{"formula": "ScCoSi2", "sg": "Pnma", "xc": "DFT (r2SCAN)", "avg. Bader vol. (Sc) [Å3]": 10.1, "avg. Bader vol. (Co) [Å3]": 13.7, "avg. Bader vol. (Si) [Å3]": 15.8}
{"formula": "CuAsSe", "sg": "Pnma", "xc": "DFT (r2SCAN)", "average Cu Bader charge [e]": 0.38, "average As Bader charge [e]": 0.14, "average Se Bader charge [e]": -0.52}